(CH3)3CN on the (110) surface of molybdenum precovered with 10.7 oxygen atoms per nm², 1.12 nm² cell by rev-vdW-DF2 (remark: this method missed its lab check on clean surfaces; the layer has a lower arrangement that the search missed) → formation energy (gas-phase references: CH4, NH3, H2) 0.78 eV, change in E_ads with respect to the pristine surface (positive = less strongly bound) 0.10 eV